DFT results

compound; case; theory; Mo-H distance (breaking bond) [Å]; Mo-H Mayer bond order (breaking bond); H-N distance (breaking bond) [Å]; H-N Mayer bond order (breaking bond); Mo-N distance (forming bond) [Å]; Mo-N Mayer bond order (forming bond)
transition state of the gas-phase reaction MoH2Cp2 + Si(NH2)4 → MoH(NHSi(NH2)3)Cp2 + H2; "singlet path; second reactant: a molecular model of an amino group; surface modeled: silicon nitride"; ωB97X-D3(BJ); 2.44; 0.79; 1.07; 0.76; 2.22; 0.47